Meep, on r2SCAN+rVV10 run on HgPt2Te3 (P-3m1) finished: ER of the wire-grid polarizer (WGP) at 365 nm = 25.0 dB, wire-grid polarizer transmittance at 365 nm = 66 %
Meep, on r2SCAN+rVV10 run on MgRhP (P21/c) finished: ER of the wire-grid polarizer (WGP) at 365 nm = 28.7 dB, wire-grid polarizer transmittance at 365 nm = 65 %
Meep, on r2SCAN with the gap of HSE06 run on Sr2RuTaO6 (P21/c) finished: ER of the wire-grid polarizer (WGP) at 365 nm = 0.1 dB, wire-grid polarizer transmittance at 365 nm = 96 %
Meep, on r2SCAN run on ScPtAl (P63/mmc) finished: ER of the wire-grid polarizer (WGP) at 365 nm = 24.3 dB, wire-grid polarizer transmittance at 365 nm = 65 %
Meep, on r2SCAN run on Sc3Ni3Zn (Cmcm) finished: ER of the wire-grid polarizer (WGP) at 365 nm = 26.9 dB, wire-grid polarizer transmittance at 365 nm = 66 %
Meep, on r2SCAN+rVV10 run on CsHf2Te6 (Immm) finished: ER of the wire-grid polarizer (WGP) at 365 nm = 26.5 dB, wire-grid polarizer transmittance at 365 nm = 66 %
Meep, on r2SCAN+rVV10 with the gap of HSE06 run on ZnInAsTe (R3m) finished: ER of the wire-grid polarizer (WGP) at 365 nm = 21.2 dB, wire-grid polarizer transmittance at 365 nm = 70 %
Meep, on r2SCAN+rVV10 with the gap of HSE06 run on MgZnSn2As4 (I-4) finished: ER of the wire-grid polarizer (WGP) at 365 nm = 22.5 dB, wire-grid polarizer transmittance at 365 nm = 69 %
Meep, on r2SCAN run on SmPd2Pt3 (P6/mmm) finished: ER of the wire-grid polarizer (WGP) at 365 nm = 25.2 dB, wire-grid polarizer transmittance at 365 nm = 67 %
Meep, on r2SCAN+rVV10 with the gap of HSE06 run on Ra2Mn2Bi2O (P63/mmc) finished: ER of the wire-grid polarizer (WGP) at 365 nm = 22.6 dB, wire-grid polarizer transmittance at 365 nm = 66 %
Meep, on r2SCAN+U with the gap of HSE06 run on double perovskite Ba2MnWO6 finished: ER of the wire-grid polarizer (WGP) at 365 nm = 0.5 dB, wire-grid polarizer transmittance at 365 nm = 95 %
Meep, on r2SCAN run on GdCuSi2 (Cmcm) finished: ER of the wire-grid polarizer (WGP) at 365 nm = 30.2 dB, wire-grid polarizer transmittance at 365 nm = 66 %
Meep, on r2SCAN with the gap of HSE06 run on BiTiRuO6 (P312) finished: ER of the wire-grid polarizer (WGP) at 365 nm = 12.5 dB, wire-grid polarizer transmittance at 365 nm = 77 %
Meep, on r2SCAN+rVV10 run on Ag2GeTe2Se (Imm2) finished: ER of the wire-grid polarizer (WGP) at 365 nm = 17.7 dB, wire-grid polarizer transmittance at 365 nm = 71 %
Meep, on r2SCAN with the gap of HSE06 run on NaCu2O2 (Pnma) finished: ER of the wire-grid polarizer (WGP) at 365 nm = 5.7 dB, wire-grid polarizer transmittance at 365 nm = 85 %
Meep, on r2SCAN with the gap of HSE06 run on Ag2CdSnSe3S (Cm) finished: ER of the wire-grid polarizer (WGP) at 365 nm = 7.5 dB, wire-grid polarizer transmittance at 365 nm = 82 %